Relaxed structures from a DFT study of Al on Hf's site next to interstitial H in HfO2 (Pca21)

They can include metastable forms, forms that only their symmetry keeps from distorting, and reference structures, such as a clean host or a free molecule. Many lattices were held, and may come from another functional. Learned potentials proposed many of the starting structures, and made any amorphous part.

A supercell with the defect (1 Al, 1 H, 47 Hf and 96 O atoms, charge +1, net moment 1 μB), relaxed in HSE06:
145
Lattice="-5.2461 -10.0602 5.0588 -5.2461 5.0301 -10.1176 5.2461 -5.0301 -10.1176" pbc="T T T"
Al -0.352 -1.046 -17.351
O -1.418 -4.887 -16.395
O -1.441 0.161 -16.396
O -0.767 -2.188 -15.953
Hf 0.148 -3.839 -15.153
Hf -2.457 -6.258 -15.131
Hf -2.489 -1.205 -15.132
O -3.838 -5.229 -13.899
O -1.211 -4.855 -13.889
O -3.836 -0.18 -13.882
O -1.214 0.186 -13.887
O -4.53 -7.892 -13.367
O -1.902 -7.229 -13.363
O -4.54 -2.864 -13.353
O 0.699 -2.845 -13.368
O -1.911 -2.189 -13.366
Hf -2.802 -8.919 -12.656
Hf -5.412 -6.218 -12.638
Hf -0.166 -6.211 -12.635
Hf -2.794 -3.871 -12.631
Hf 2.443 -3.849 -12.641
Hf -0.187 -1.169 -12.627
Hf -2.795 1.189 -12.621
O -4.138 -10.271 -11.479
O -1.428 -9.891 -11.387
O -4.028 -5.227 -11.376
O 1.216 -5.214 -11.38
O -1.408 -4.852 -11.368
O -4.051 -0.177 -11.36
O -1.427 0.195 -11.358
O 3.834 -4.821 -11.346
O 1.891 -2.849 -10.853
O -3.331 -7.918 -10.83
O -5.959 -7.212 -10.843
O -0.709 -7.215 -10.836
O -3.328 -2.842 -10.84
O -5.961 -2.166 -10.827
O -0.728 -2.153 -10.817
O -3.364 2.195 -10.8
Hf -5.121 1.181 -10.153
Hf -2.467 -11.235 -10.124
Hf -5.076 -8.892 -10.118
Hf 0.177 -8.901 -10.135
Hf -2.446 -6.227 -10.111
Hf 2.78 -6.183 -10.138
Hf -5.063 -3.851 -10.122
Hf 0.168 -3.841 -10.109
Hf -2.464 -1.148 -10.081
O -3.835 -10.243 -8.886
O -3.826 -5.205 -8.855
O 1.425 -5.179 -8.858
O -6.449 -4.835 -8.868
O -1.197 -9.864 -8.85
O -1.214 -4.832 -8.844
O -3.84 -0.003 -8.823
O -6.444 0.237 -8.808
O -1.191 0.189 -8.834
O 4.142 -5.049 -8.74
H -4.203 3.286 -8.666
O -1.926 -12.227 -8.327
O -4.512 -7.878 -8.325
O 0.797 -7.843 -8.306
O 3.014 -7.257 -8.316
O -7.157 -7.19 -8.296
O -1.866 -7.214 -8.308
O 0.706 -2.861 -8.297
O -4.518 -2.813 -8.336
O -7.163 -2.143 -8.298
O -1.93 -2.143 -8.293
O -4.755 2.576 -8.269
Hf -0.197 -11.267 -7.569
Hf -2.791 -8.893 -7.589
Hf -5.394 -6.196 -7.606
Hf -0.179 -6.158 -7.562
Hf 2.461 -3.871 -7.562
Hf -8.053 -3.846 -7.589
Hf -2.79 -3.849 -7.586
Hf -5.414 -1.175 -7.552
Hf -0.158 -1.183 -7.582
Hf 2.429 -9.03 -7.505
Hf -2.731 1.186 -7.511
O -9.274 -5.223 -6.364
O -6.62 -4.816 -6.356
O 1.187 -10.277 -6.307
O -4.036 -10.242 -6.343
O -1.414 -9.886 -6.321
O -4.012 -5.217 -6.332
O 1.208 -5.223 -6.302
O -1.4 -4.833 -6.319
O -4.045 -0.159 -6.314
O -1.412 0.185 -6.314
O -0.712 -12.267 -5.781
O -3.314 -7.896 -5.781
O -5.923 -7.21 -5.808
O -0.697 -7.206 -5.787
O -8.587 -2.869 -5.797
O 1.919 -2.858 -5.779
O -3.324 -2.847 -5.794
O -5.945 -2.185 -5.777
O -0.701 -2.16 -5.766
O -3.351 2.175 -5.767
O 1.902 -7.933 -5.735
Hf -2.435 -11.255 -5.058
Hf -5.062 -8.895 -5.058
Hf -7.627 -6.171 -5.126
Hf -2.44 -6.211 -5.051
Hf -5.047 -3.862 -5.055
Hf 0.178 -13.984 -4.998
Hf 0.159 -8.892 -5.032
Hf 0.175 -3.843 -5.036
Hf -2.457 -1.179 -5.038
O -8.917 -5.136 -3.918
O -3.823 -10.261 -3.803
O -1.216 -9.901 -3.785
O -3.804 -5.218 -3.792
O -6.384 -4.873 -3.806
O -1.199 -4.848 -3.783
O -3.837 -0.177 -3.789
O -1.214 0.196 -3.782
O -1.891 -12.295 -3.282
O -4.539 -7.892 -3.26
O -7.208 -7.205 -3.272
O -1.904 -7.215 -3.253
O -4.521 -2.851 -3.265
O -1.914 -2.17 -3.263
O 0.713 -2.848 -3.237
Hf -2.793 -8.899 -2.533
Hf -5.412 -6.218 -2.531
Hf -0.172 -6.212 -2.518
Hf -2.795 -3.848 -2.527
Hf -0.174 -1.165 -2.529
O -4.031 -10.239 -1.273
O -1.408 -9.876 -1.271
O -4.044 -5.219 -1.268
O -1.412 -4.838 -1.244
O -5.98 -7.23 -0.75
O -3.334 -7.878 -0.73
O -3.352 -2.847 -0.749
O -0.752 -2.182 -0.749
Hf -2.444 -11.228 0.007
Hf -5.066 -8.886 0.006
Hf -2.452 -6.218 0.012
O -3.834 -10.242 1.247
O -3.849 -5.231 1.268
O -4.533 -7.883 1.783
